SrPd5 (P6/mmm): calculated and measured properties

Density. In the lab it is 9.266 g/cm³ (Cu5Ca type). Calculations give 9.762 g/cm³ with DFT-LDA, 9.489 g/cm³ with DFT (PBEsol), 9.24 g/cm³ with r2SCAN meta-GGA, 9.43 g/cm³ with vdW-DF-cx and 9.39 g/cm³ with r²SCAN+rVV10.